trimolybdenum silicide (Pm-3n), Li impurity, chemical-potential range limited by precipitation of the pure elements or by vacancies forming spontaneously, without other compounds as competing phases by optB86b-vdW on r²SCAN geometries (remark: the same calculation in r2SCAN missed its lab check) => activation energy for Mo-vacancy-mediated diffusion at equilibrium under Mo-rich conditions, referenced to the most stable site 4.66 eV, Q (V_Mo mechanism, equilibrium, Si-rich, from the most stable site) 3.86 eV